Simulation summary

When TiW3(110) surface (Fm-3m, no. 225) is calculated with DFT-r2SCAN, the workfunction is 4.79 eV.
When Co2TaGa(211) surface (Fm-3m, no. 225) is calculated with DFT-r2SCAN, the workfunction is 4.02 eV.
We ran DFT-r2SCAN on Zr3AlGe2Si3(132) surface (Cmcm, no. 63) and found that its workfunction is 4.08 eV.
We ran DFT-r2SCAN on Na4Pt7Ga6(211) surface (Im-3m, no. 229) and found that its workfunction is 3.43 eV.